First-principles data

* monoclinic Y2O3 (C2/m): r2SCAN+rVV10 elongation of the crystal's equilibrium form 1.04, particle flatness (Wulff model) 1.23, largest {hkl} Wulff area fraction 26 %, Wulff-shape surface energy Σγ_hkl A<sub>hkl</sub>/ΣA_hkl 1.29 J m-2, formation energy ΔE<sub>f</sub> for a 5 nm crystallite -3.752 eV atom⁻¹, ECS sphericity 0.889 [observed: mean surface energy = 2.78 J/m² (monoclinic, surface enthalpy)]
* Nb<sub>3</sub>W(PO<sub>4</sub>)<sub>6</sub> (R3, rhombohedral): r2SCAN+rVV10 (remark: with most of the surface rearranged) elongation of the crystal's equilibrium form 1, particle flatness (Wulff model) 1.234, largest {hkl} Wulff area fraction 53 %, Wulff-shape surface energy Σγ_hkl A<sub>hkl</sub>/ΣA_hkl 0.92 J m-2, formation energy ΔE<sub>f</sub> for a 5 nm crystallite -2.420 eV atom⁻¹, ECS sphericity 0.92
* Sc5Sb4S (I4/mmm): r2SCAN+rVV10 elongation of the crystal's equilibrium form 1.01, particle flatness (Wulff model) 1, largest {hkl} Wulff area fraction 67 %, Wulff-shape surface energy Σγ_hkl A<sub>hkl</sub>/ΣA_hkl 0.63 J m-2, formation energy ΔE<sub>f</sub> for a 5 nm crystallite -1.146 eV atom⁻¹, ECS sphericity 0.81
* Co<sub>2</sub>O(PO<sub>4</sub>) (I4<sub>1</sub>/amd, tetragonal): r2SCAN meta-GGA elongation of the crystal's equilibrium form 1, particle flatness (Wulff model) 1.43, Wulff-shape surface energy Σγ_hkl A<sub>hkl</sub>/ΣA_hkl 1.00 J m-2, formation energy ΔE<sub>f</sub> for a 5 nm crystallite -1.666 eV atom⁻¹, ECS sphericity 0.92, relative area of the {001} form in the equilibrium morphology 25.2 %
* TaFeSi<sub>2</sub> (Immm, orthorhombic): r2SCAN meta-GGA elongation of the crystal's equilibrium form 1.02, particle flatness (Wulff model) 1.03, largest {hkl} Wulff area fraction 20 %, Wulff-shape surface energy Σγ_hkl A<sub>hkl</sub>/ΣA_hkl 2.208 J m-2, formation energy ΔE<sub>f</sub> for a 5 nm crystallite -0.210 eV atom⁻¹, ECS sphericity 0.97
* Sc12Ni6Te (Im-3): r2SCAN+rVV10 elongation of the crystal's equilibrium form 1, particle flatness (Wulff model) 1, Wulff-shape surface energy Σγ_hkl A<sub>hkl</sub>/ΣA_hkl 1.39 J m-2, formation energy ΔE<sub>f</sub> for a 5 nm crystallite -0.224 eV atom⁻¹, ECS sphericity 0.95, relative area of the {100} form in the equilibrium morphology 0.0 %
* Ca<sub>3</sub>Fe<sub>2</sub>O<sub>7</sub> (Cmc2<sub>1</sub>, orthorhombic): r2SCAN meta-GGA elongation of the crystal's equilibrium form 1.04, particle flatness (Wulff model) 1.019, largest {hkl} Wulff area fraction 25 %, Wulff-shape surface energy Σγ_hkl A<sub>hkl</sub>/ΣA_hkl 0.97 J m-2, formation energy ΔE<sub>f</sub> for a 5 nm crystallite -2.343 eV atom⁻¹, ECS sphericity 0.90
* Sr<sub>2</sub>Pd<sub>2</sub>In (C2/c, monoclinic): r2SCAN+rVV10 elongation of the crystal's equilibrium form 1.04, particle flatness (Wulff model) 1, largest {hkl} Wulff area fraction 18 %, Wulff-shape surface energy Σγ_hkl A<sub>hkl</sub>/ΣA_hkl 0.915 J m-2, formation energy ΔE<sub>f</sub> for a 5 nm crystallite -0.515 eV atom⁻¹, ECS sphericity 0.96
* Nb2CrB2 (P4/mbm): r2SCAN meta-GGA elongation of the crystal's equilibrium form 1.01, particle flatness (Wulff model) 1, largest {hkl} Wulff area fraction 32.8 %, Wulff-shape surface energy Σγ_hkl A<sub>hkl</sub>/ΣA_hkl 3.28 J m-2, formation energy ΔE<sub>f</sub> for a 5 nm crystallite -0.367 eV atom⁻¹, ECS sphericity 0.97
* Fe<sub>4</sub>Ga (I4/m, tetragonal): r2SCAN meta-GGA elongation of the crystal's equilibrium form 1.096, particle flatness (Wulff model) 1, largest {hkl} Wulff area fraction 32 %, Wulff-shape surface energy Σγ_hkl A<sub>hkl</sub>/ΣA_hkl 2.06 J m-2, formation energy ΔE<sub>f</sub> for a 5 nm crystallite 0.160 eV atom⁻¹, ECS sphericity 0.96
* L10 FeAu: r2SCAN meta-GGA elongation of the crystal's equilibrium form 1.077, particle flatness (Wulff model) 1, Wulff-shape surface energy Σγ_hkl A<sub>hkl</sub>/ΣA_hkl 1.37 J m-2, formation energy ΔE<sub>f</sub> for a 5 nm crystallite 0.274 eV atom⁻¹, ECS sphericity 0.95
* Ti<sub>3</sub>CrAl<sub>2</sub> (Cmmm, orthorhombic): r2SCAN meta-GGA elongation of the crystal's equilibrium form 1.01, particle flatness (Wulff model) 1.07, largest {hkl} Wulff area fraction 17 %, Wulff-shape surface energy Σγ_hkl A<sub>hkl</sub>/ΣA_hkl 2.224 J m-2, formation energy ΔE<sub>f</sub> for a 5 nm crystallite -0.023 eV atom⁻¹, ECS sphericity 0.96
* CeIrAsN (P4/nmm, tetragonal): r2SCAN meta-GGA elongation of the crystal's equilibrium form 1, particle flatness (Wulff model) 1.62, Wulff-shape surface energy Σγ_hkl A<sub>hkl</sub>/ΣA_hkl 1.05 J m-2, formation energy ΔE<sub>f</sub> for a 5 nm crystallite -1.008 eV atom⁻¹, ECS sphericity 0.89, relative area of the {001} form in the equilibrium morphology 14 %
* TiGa<sub>2</sub> (I4<sub>1</sub>/amd, tetragonal): r2SCAN meta-GGA elongation of the crystal's equilibrium form 1, particle flatness (Wulff model) 1.1, Wulff-shape surface energy Σγ_hkl A<sub>hkl</sub>/ΣA_hkl 1.31 J m-2, formation energy ΔE<sub>f</sub> for a 5 nm crystallite -0.316 eV atom⁻¹
* Ti<sub>12</sub>AlSi<sub>3</sub>C<sub>8</sub> (P6<sub>3</sub>/mmc, hexagonal): r2SCAN meta-GGA elongation of the crystal's equilibrium form 1.31, particle flatness (Wulff model) 1, largest {hkl} Wulff area fraction 52.5 %, Wulff-shape surface energy Σγ_hkl A<sub>hkl</sub>/ΣA_hkl 2.39 J m-2, formation energy ΔE<sub>f</sub> for a 5 nm crystallite -0.683 eV atom⁻¹, ECS sphericity 0.93
* ZrTi<sub>3</sub>N<sub>4</sub> (Pm-3m, cubic): r2SCAN+rVV10 elongation of the crystal's equilibrium form 1, particle flatness (Wulff model) 1, largest {hkl} Wulff area fraction 94 %, Wulff-shape surface energy Σγ_hkl A<sub>hkl</sub>/ΣA_hkl 1.784 J m-2, formation energy ΔE<sub>f</sub> for a 5 nm crystallite -1.787 eV atom⁻¹, ECS sphericity 0.83